DFT results

We ran r²SCAN-L on Cr3Si [Fm-3m] (+1.6% uniaxial strain along [001]) (remark: doubtful) and found that its magnetic moment is 0.50 μB/atom.
We ran r2SCAN on NbPt2Ni [C2/m, monoclinic] and found that its magnetic moment is 0.22 μB/atom.